Calculated properties

monoclinic NpTlK2Te4 [P2/m]; r2SCAN+rVV10; formation enthalpy: -0.98 eV per atom
orthorhombic PdIrGe2 [Pmn21]; r2SCAN meta-GGA; formation enthalpy: -0.41 eV per atom
monoclinic TaCa2Li3Se6 [C2/m]; r2SCAN meta-GGA; formation enthalpy: -1.53 eV per atom
Na2In2SeS3 [C2]; r2SCAN+rVV10; formation enthalpy: -1.03 eV per atom
monoclinic MnK2PO3F4 [P21/c]; r2SCAN+U; formation enthalpy: -2.79 eV per atom
orthorhombic Sn6CuSr2 [Amm2]; r2SCAN meta-GGA; formation enthalpy: -0.37 eV per atom
BaSrRu2Ge2 [P4mm]; r2SCAN meta-GGA; formation enthalpy: -0.51 eV per atom
monoclinic PdBaF5 [C2/c]; r2SCAN meta-GGA; formation enthalpy: -2.69 eV per atom
rhombohedral Cu3AgS3 [R-3]; r2SCAN meta-GGA; formation enthalpy: -0.18 eV per atom
triclinic C8H21Cl2NOPdS2 [P-1]; r2SCAN+rVV10; formation enthalpy: -0.31 eV per atom
monoclinic Sc4N3F2 [C2/m]; r2SCAN meta-GGA; formation enthalpy: -2.65 eV per atom
monoclinic AmK3As2S8 [C2/c]; r2SCAN+rVV10; formation enthalpy: -1.00 eV per atom
trigonal Ti8Si2C3N3 [P-3m1]; r2SCAN meta-GGA; formation enthalpy: -1.28 eV per atom
orthorhombic Pt6Ni5Mn [Cmmm]; r2SCAN meta-GGA; formation enthalpy: -0.23 eV per atom
rhombohedral YLa3Te6 [R-3]; r2SCAN+rVV10; formation enthalpy: -1.73 eV per atom
orthorhombic InSe2 [Cmcm]; r2SCAN meta-GGA; formation enthalpy: -0.50 eV per atom
cubic MnCaRb2F6 [Fm-3m]; r2SCAN+U; formation enthalpy: -3.39 eV per atom
rhombohedral RuCrF6 [R-3]; r2SCAN+U; formation enthalpy: -2.44 eV per atom
rhombohedral Ga4Co8Fe3Mn [R-3m]; r2SCAN meta-GGA; formation enthalpy: -0.25 eV per atom
monoclinic RhCs3Cl6 [C2/m]; r2SCAN+rVV10; formation enthalpy: -1.80 eV per atom
tetragonal Nb5Sb4 [I4/m]; r2SCAN meta-GGA; formation enthalpy: -0.37 eV per atom
monoclinic C12H18N2S4 [P21/c]; r2SCAN+rVV10; formation enthalpy: -0.03 eV per atom
monoclinic C8H12Cl3N5Os [C2/c]; r2SCAN+rVV10; formation enthalpy: -0.16 eV per atom
monoclinic La4B4ICl4 [C2/m]; r2SCAN+rVV10; formation enthalpy: -1.71 eV per atom
monoclinic LaRb2CsBr6 [P21/c]; r2SCAN+rVV10; formation enthalpy: -2.11 eV per atom
monoclinic CuTlNaCl6 [C2]; r2SCAN+rVV10; formation enthalpy: -1.15 eV per atom
monoclinic AmSe2Br2 [C2/m]; r2SCAN+rVV10; formation enthalpy: -1.25 eV per atom
monoclinic PdBiCsF6 [Cm]; r2SCAN meta-GGA; formation enthalpy: -2.28 eV per atom
Mn3Rh4Cu [Pmmm]; r2SCAN meta-GGA; formation enthalpy: -0.29 eV per atom
GdPdHg [P-62m]; r2SCAN meta-GGA; formation enthalpy: -0.73 eV per atom
cubic calcium nitride fluoride (Ca2NF) [Fd-3m]; r2SCAN meta-GGA; formation enthalpy: -2.26 eV per atom
tetragonal InAu2La5 [I4/mcm]; r2SCAN meta-GGA; formation enthalpy: -0.64 eV per atom